Calculated properties

Formula  Case  Theory  Remark  Vertical level above valence band of In0.5Ga0.5As (charge +1 to 0) [eV]  Relaxation energy after the vertical transition (charge +1 to 0) [eV]  Vertical level above valence band of In0.5Ga0.5As (charge 0 to +1) [eV]  Relaxation energy after the vertical transition (charge 0 to +1) [eV]  Mass-weighted displacement ΔQ between the charge states (+1/0) [amu^½ Å]
an As vacancy near the interface of Al2O3 on In0.5Ga0.5As(110)  9.1 Å into the In0.5Ga0.5As from interface 2, the lower (110) face of In0.5Ga0.5As against Al2O3, at a site bonded to 2 Ga + 2 In  HSE  one site in one model; one charge is only metastable; this method missed its lab check  1.22  0.41  0.38  0.42  6.0